Calculated properties

AMSET in r2SCAN with spin-orbit coupling predicts that CuPt-ordered AlGaAs2 [R3m] (temperature: 300, carriers: electrons, doping: 19) has a mobility of electrons at 300 K by AMSET of 3002 cm²/(V s), a Seebeck coefficient with 10¹⁹ electrons per cm³ at 300 K by AMSET of -77 μV/K and a peak power factor with electrons at 300 K by AMSET of 10.7 μW/(cm K²).

AMSET in r2SCAN with spin-orbit coupling predicts that triclinic hafnium titanate (HfTiO4) [P-1] (temperature: 300, carriers: electrons, doping: 19) has a mobility of electrons at 300 K by AMSET of 3 cm²/(V s), a Seebeck coefficient with 10¹⁹ electrons per cm³ at 300 K by AMSET of -543 μV/K and a peak power factor with electrons at 300 K by AMSET of 12.0 μW/(cm K²).

AMSET in r2SCAN with spin-orbit coupling predicts that Ga2GeO5 [Cmcm] (temperature: 300, carriers: electrons, doping: 19) has a mobility of electrons at 300 K by AMSET of 139 cm²/(V s), a Seebeck coefficient with 10¹⁹ electrons per cm³ at 300 K by AMSET of -117 μV/K and a peak power factor with electrons at 300 K by AMSET of 2.9 μW/(cm K²).

When CuIn3Se5 (phase not stated) is measured, the electron mobility is 3.4 cm²/(V s) (film, 7e+17 carriers per cm³, n-type, contains about 3 at.% Na). AMSET in r2SCAN with spin-orbit coupling gives CuIn3Se5 [P1] (temperature: 300, carriers: electrons, doping: 19) a mobility of electrons at 300 K by AMSET of 620 cm²/(V s), a Seebeck coefficient with 10¹⁹ electrons per cm³ at 300 K by AMSET of -84 μV/K and a peak power factor with electrons at 300 K by AMSET of 6.9 μW/(cm K²).

AMSET in r2SCAN with spin-orbit coupling gives CaBi2O6 [P-31m] (temperature: 300, carriers: electrons, doping: 19) a mobility of electrons at 300 K by AMSET of 76 cm²/(V s), a Seebeck coefficient with 10¹⁹ electrons per cm³ at 300 K by AMSET of -159 μV/K and a peak power factor with electrons at 300 K by AMSET of 3.7 μW/(cm K²).

AMSET in r2SCAN with spin-orbit coupling gives monoclinic ScCsP2S7 [C2] (temperature: 300, carriers: electrons, doping: 19) a mobility of electrons at 300 K by AMSET of 4 cm²/(V s), a Seebeck coefficient with 10¹⁹ electrons per cm³ at 300 K by AMSET of -358 μV/K and a peak power factor with electrons at 300 K by AMSET of 7.0 μW/(cm K²).

AMSET in r2SCAN predicts that orthorhombic AlInMg28Cu2O32 [Cmmm] (temperature: 300, carriers: electrons, doping: 19) has a mobility of electrons at 300 K by AMSET of 148 cm²/(V s), a Seebeck coefficient with 10¹⁹ electrons per cm³ at 300 K by AMSET of -150 μV/K and a peak power factor with electrons at 300 K by AMSET of 3.8 μW/(cm K²).

AMSET in r2SCAN with spin-orbit coupling gives BaSr4Au2O8 [I4/mmm] (temperature: 300, carriers: electrons, doping: 19) a mobility of electrons at 300 K by AMSET of 24 cm²/(V s), a Seebeck coefficient with 10¹⁹ electrons per cm³ at 300 K by AMSET of -206 μV/K and a peak power factor with electrons at 300 K by AMSET of 4.4 μW/(cm K²).